Compound  Case  Functional  Co-H distance [Å]  Co-C distance (center to ligand) [Å]  C-Co-C angle [degrees]  C-Co-H angle [degrees]
gaseous CoH(CO)2⁻  doublet, anion of: dicarbonylhydridocobalt  ωB97X-D3(BJ)  1.627  1.772  134  113